When an AbbA BccB-stacked parallel GaSe bilayer (biaxial strain ε = +2%, site order: bottom to top, uppercase = anion) is calculated with rev-vdW-DF2 with spin-orbit coupling (remark: not checked against measurements), the valence band edge vs. the vacuum level above the top surface (at 0.18 of the way along Γ→K) is -5.594 eV, the proportion of the valence-band-edge state localised in layer 1 from the bottom is 49 %, the proportion of the valence-band-edge state localised in layer 2 from the bottom is 51 %, the E_CBM(Γ) − E_vac (top side) is -4.647 eV, the layer 1 character of the conduction-band minimum (bottom layer = 1) is 49 % and the layer 2 character of the conduction-band minimum (bottom layer = 1) is 51 %.
When an α-In₂Se₃-type monolayer of GaInS₃ (S-Ga-S-In-S from the bottom) (polar form = fourfold metal below, reversed form = fourfold metal above, evaluated at the polar form's lattice) is calculated with PBEsol with spin-orbit coupling (remark: not checked against measurements), the valence band maximum at 0.40 of the way from Γ to M relative to the upper vacuum level is -5.697 eV and the E_CBM(Γ) − E_vac (top side) is -4.114 eV.